DFT results

thermal Ir ALD process (precursor: 1-ethylcyclopentadienyl-1,3-cyclohexadieneiridium(I), reactants: O$_2$ then H$_2$, substrate: Ir(111)), doses: 10 Pa for 2 s then 100 Pa for 10 s then 100 Pa for 10 s, with 5 s purges, chd: 1,3-cyclohexadiene by a mean-field microkinetic model on rev-vdW-DF2 (worse than guessing on published processes) (remark: this model missed its lab check; the model has no sink for the precursor's carbon, so any that stays limits growth; etching; that may be false, as this functional puts deposition too far uphill; the outcome rests on a by-product's vapour pressure, which is very unsure; etching may be this functional's error) → net Ir growth per cycle (400 °C) -5.5 atoms/nm²
thermal ALD of IrSi on Si-terminated IrSi(011) (axes b < a < c) from IrCl3, then SiHCl3, then H2, doses: 10 Pa for 2 s then 100 Pa for 10 s then 100 Pa for 10 s, with 5 s purges by a mean-field microkinetic model on rev-vdW-DF2 (worse than guessing on published processes) (remark: this model missed its lab check; growth from the precursor alone may be false; some by-products' volatility is assumed; saturation is unsure, as dense layers rebuild the surface; self-limited growth, off the film's composition; growth may be false, as a reactant would probably just condense) → net Ir growth per cycle (100 °C) 3.1 atoms/nm², net Si growth per cycle (100 °C) 0.00 atoms/nm²